Simulation summary

BaSi₇N₁₀ [Pc], (010)-oriented surface, outermost layer N, subsurface Ba, 2 Si and 2 N, from the bulk band edges by r²SCAN => EA 0.44 eV
C15H16AgN3O3S [P-1], (110) surface, ending in 2 H (out of C2H5S) over half a plane of C, C2H3S (out of C2H5S) and C3H, from the bulk band edges by r2SCAN+rVV10 => EA 2.26 eV
NiMgBaF₆ [P3̄1c], (101̄1)-oriented surface, outermost layer F, subsurface F and Ni, from the bulk band edges by HSE06 => EA 1.43 eV
bismuth silicon oxide [I23], (100)-oriented surface, outermost layer 2 O, subsurface 4 Bi, from the bulk band edges by r²SCAN => EA 2.64 eV